DFT results

a-InGaZnO4 (low density, 5.53 g/cc), O atom (bonded to 3 In and 1 Ga; 2.68 Å from the defect) at interstitial H (charge -1; as H on metal; nearest metals In at 2.0 Å, In at 2.0 Å, Zn at 2.4 Å, Zn at 2.9 Å and In at 3.1 Å) | LAK on r²SCAN geometries (remark: such values missed their lab check; a learned potential made the glass; usually not the lowest form at this charge) | ¹⁷O C_Q -2.24 MHz